We ran RPBE on a regular Si-O bond near the interface of amorphous La2O3 on amorphous SiO2 (2.7 Å into the amorphous SiO2 from interface 1, total charge 0, reaction: among the atoms of Si-O + HF, a step that breaks La-F, La-O, La-O, La-O, La-F, O-Si and O-H and forms La-O, La-O, La-O, La-O, La-H, O-H and Si-F) (remark: one path at one site in one model; may include a change elsewhere in the stack; not checked against measurements) and found that its E_IS − E(site⁰) − E(HF, gas) is -0.57 eV and its final-state energy, E_FS, with the bare neutral site and HF in the gas phase as the energy zero is -0.19 eV.
We ran r2SCAN+rVV10 on rev-vdW-DF2 geometries on an ordered monolayer of the alcohol C18H38O (R-OH → RO* + H*, R = octadecyl, H* on a surface anion) on clean (100) facet of MgO (Γ = 4.55 molecules nm⁻², 2/cell) (remark: not checked against measurements; protons moved, so the layer isn't quite the equation's product) and found that its reaction energy per molecule relative to the uncoated surface and gas-phase molecules (negative = favorable) is -2.39 eV.
We ran ωB97M-V/SMD//B3LYP-D4 on In(OH)F(H₂O)–NHIn(OH)₂(H₂O) + H₃O⁺(aq) (In–N acid hydrolysis, InN cluster model) (hydrolysis in 1 M etchant with 3 extra explicit solvent waters) (remark: this method missed its lab check; includes the metal's uptake of water; the metal may hold too few waters; forms with a further bridge, which can be much lower, were left out) and found that its ΔG(separated reactants → reactant complex) at 25 °C is -77.0 kJ mol⁻¹, its free-energy level of the transition state relative to the separated reactants, In-N bond scission with H transfer, 25 °C is 2.7 kJ mol⁻¹ and its ΔG of the product complex vs. separated reactants (25 °C) is -88.5 kJ mol⁻¹.
When Ga in place of one Ti atom 1.1 Å below the Si/Ti-terminated Ti5Si3(0001) surface is calculated with RPBE on rescaled rev-vdW-DF2 geometries (remark: the same calculation in rev-vdW-DF2 missed its lab check on pure metals), the E_form(Ga_Ti) with respect to GaH₃(g) − 3/2 H₂(g) and solid Ti is 0.36 eV.
When Br + SiCl(CH₃)₃ → HBr + SiCl(CH₂)(CH₃)₂ (abstraction, gas phase) is calculated with transition-state theory with Eckart tunneling on PW6B95-D3(BJ)//ωB97X-D3(BJ) (remark: a lower saddle may exist), the log10 rate constant (cm3 molecule-1 s-1, 100 °C, high-P limit) is -18.7, the log10 rate constant (cm3 molecule-1 s-1, 200 °C, high-P limit) is -17.1, the log10 rate constant (cm3 molecule-1 s-1, 300 °C, high-P limit) is -16.0 and the log10 rate constant (cm3 molecule-1 s-1, 400 °C, high-P limit) is -15.3.
When the elementary step *Al(CH₃)₃F + *WF₅ → *Al(CH₃)₂F + *W(CH₃)F₅ on the W(110) surface is calculated with RPBE//rev-vdW-DF2 (remark: this method puts whole depositions too far uphill; a pose with a barely broken bond is lower; a bond is so stretched that an adsorbate may be little more than its pieces), the ΔE_rxn (species adsorbed separately) is 0.46 eV.
When the reaction Hf(NH3)I4* → Hf(NH3)I3* + I* on Hf/N-terminated HfN(100) is calculated with harmonic transition-state theory on r2SCAN+rVV10//rev-vdW-DF2 (remark: the same calculation in rev-vdW-DF2 missed its lab check on barriers), the log10(k_f/s⁻¹) at 200 °C is 7.6, the log10(k_f/s⁻¹) at 300 °C is 8.5, the log10(k_f/s⁻¹) at 400 °C is 9.1 and the log10 of the reverse reaction rate per site in s⁻¹ at unit coverages and 300 °C is 10.6.
When Co(SiCl₃)(CO)(g) dissociating to Co(SiCl₃)(g) and CO(g) is calculated with CCSD(T)//ωB97X-D3(BJ) (remark: not checked against measurements), the BDE(0 K) is 1.51 eV.
We ran LAK on r2SCAN geometries on bulk GaSb (F-43m) in which 3.12% of the gallium sites are occupied by yttrium (impurity density 5.5×10²⁰ cm⁻³) (periodic array of neutral dopants, undoped r2SCAN+rVV10 lattice, site symmetry 3m, no SOC) (remark: not checked against measurements; another form is close in energy, and other methods may prefer it) and found that its average energy above the valence band maximum of the Y d level in the conduction band is 1.11 eV, its E_bottom(Y d level in CB) − E_V is 0.81 eV, its energy above the valence band edge of the top of the Y d level in the conduction band is 1.25 eV, its proportion of states occupied in the conduction-band Y d level is 0.0 % and its Y contribution to the Y d-derived level in the conduction band is 31 %.
When silicon at the coincidence-lattice interface of iridium (111) with the nitrogen-terminated (0001) face of WC-type TaN (solute coverage 1 atom per 1.02 nm², 16:13 coincidence cell, 13.9° rotation, TaN strained 2.7% and 2.7%) is calculated with RPBE (remark: the same calculation in r2SCAN missed its lab check; an idealized interface, with no sites tried inside the TaN; the fracture surfaces are metastable), the Rice-Wang embrittlement energy per solute atom, signed negative for embrittlers and positive for cohesion enhancers, solute ending up on the Ir fracture surface is 0.16 eV.
When the reaction CH3C(CH)CH3* → CH3C(C)CH3* + H* on Si-terminated Mo5Si3(110) is calculated with harmonic transition-state theory on r2SCAN+rVV10//rev-vdW-DF2 (remark: the same calculation in rev-vdW-DF2 missed its lab check on barriers), the log10(k_f/s⁻¹) at 200 °C is 6.5, the log10(k_f/s⁻¹) at 300 °C is 7.8, the log10(k_f/s⁻¹) at 400 °C is 8.7 and the log10 of the reverse reaction rate per site in s⁻¹ at unit coverages and 300 °C is 3.6.
When an O atom (bonded to 3 In at 2.10 to 2.14 Å) in amorphous In-Ga oxide (In:Ga = 1:1) (defect-free, quenched sample 7) is calculated with HSE06 on r2SCAN geometries (remark: such values missed their lab check; a learned potential made the glass), the ¹⁷O quadrupole coupling C_Q (eQV_zz/h) is 5.56 MHz.
We ran r2SCAN+rVV10 on the reaction Si-H* + Ta(OEt)5 → Si-Ta(OEt)4* + EtOH (ligand exchange on a hydrogen-ended surface) on Si(100)-(2×1) with a monolayer of hydrogen (one H on every dimerized Si) (cell area 1.18 nm²) (remark: not checked against measurements) and found that its ΔE_ads of the pre-reaction complex (negative when bound) is -0.81 eV, its reaction energy with reactants and products at infinite separation is 0.46 eV, its ΔE (separated reactants → adsorbed products, before desorption) is -0.20 eV and its desorption energy E_des of the gaseous product is 0.66 eV.
When an In atom (bonded to 5 O; 3.89 Å from the defect) at an O vacancy (charge +2; the missing O was bonded to 3 In; nearest metals In at 2.3 Å, In at 2.5 Å, In at 3.2 Å, In at 3.6 Å and In at 3.7 Å) in a-InZnO (In:Zn = 5:1) is calculated with r²SCAN (remark: such values missed their lab check, which had only other elements; a learned potential made the glass; includes a lasting rearrangement of the glass), the ¹¹⁵In quadrupolar coupling constant C_Q is 198 MHz and the EFG asymmetry parameter η is 0.28.
When InN (P63mc) with O on 1.39% of the N sites (4.5×10²⁰ cm⁻³) (periodic array of neutral dopants, at the undoped r2SCAN lattice, no spin-orbit coupling) is calculated with LAK on r2SCAN geometries (remark: the same calculation in HSE06 missed its lab check), the Fermi level with the valence band maximum set to zero is 1.489 eV, the optical band gap widening is 1.246 eV, the m*_e,opt is 0.328 m_e and the bare free-carrier plasmon energy is 1.37 eV.
We ran HSE on a single Ti adatom on 2% biaxially tensile-strained freestanding monolayer 2H-WS₂ (remark: such values missed their lab check) and found that its trap level E_t − E_v (2+/+) is 0.18 eV, its trap depth E_c − E_t (2+/+) is 1.70 eV, its defect level ε(+2/+1) with respect to the vacuum level is -5.85 eV, its trap level E_t − E_v (+/0) is 0.92 eV, its trap depth E_c − E_t (+/0) is 0.96 eV and its defect level ε(+1/0) with respect to the vacuum level is -5.11 eV.